a free-standing (011) slab of polar orthorhombic (Pca21) ZrO₂ with 8 cation layers (P ∥ c, 2 H₂O(ads) per face and 1 H⁺ transferred (+ face → − face) per 38 Å² cell) was studied in r2SCAN+rVV10 (remark: not checked against measurements), where its average Bader charge on the cations of cation plane 7, counting from the surface with positive polarization charge equals 2.68 e and its average Bader charge on the cations of cation plane 8, counting from the surface with positive polarization charge equals 2.66 e.
a free-standing (101) slab of polar orthorhombic (Pca21) HfO₂ with 16 cation layers (bulk polarization along c, pristine surfaces, named by the polarization of the unrelaxed slab) was studied in r2SCAN+rVV10 (remark: not checked against measurements; the film left that phase as it relaxed, and what it became depends on the search; the phase may yet survive in DFT; a lower form may have been missed), where its average Bader charge on the cations of cation plane 7, counting from the surface with positive polarization charge equals 2.67 e, its average Bader charge on the cations of cation plane 8, counting from the surface with positive polarization charge equals 2.66 e, its average Bader charge on the cations of cation plane 9, counting from the surface with positive polarization charge equals 2.66 e, its average Bader charge on the cations of cation plane 10, counting from the surface with positive polarization charge equals 2.66 e, its average Bader charge on the cations of cation plane 11, counting from the surface with positive polarization charge equals 2.66 e and its average Bader charge on the cations of cation plane 12, counting from the surface with positive polarization charge equals 2.66 e.
a free-standing (011) slab of polar orthorhombic (Pca21) Hf₀.₅Zr₀.₅O₂ with 8 cation layers (polar along c, Hf and Zr ordered in alternate layers, after adsorption of 3 HCl on each face of the 37 Å² cell) was studied in r2SCAN+rVV10 (remark: not checked against measurements; it may have no barrier to the lower form; only metastable), where its average Bader charge on the cations of cation plane 7, counting from the surface with positive polarization charge equals 2.68 e and its average Bader charge on the cations of cation plane 8, counting from the surface with positive polarization charge equals 2.60 e.
Within r2SCAN+rVV10, a free-standing (110) film of 16 cation layers cut from zinc blende (F-43m) GaN (indexed on a 4.5 × 4.5 × 4.5 Å cell, bare) (remark: not checked against measurements) is found to have an average cation Bader charge in cation layer 7 from the surface (averaged over both surfaces) of 1.61 e and an average cation Bader charge in cation layer 8 from the surface (averaged over both surfaces) of 1.61 e.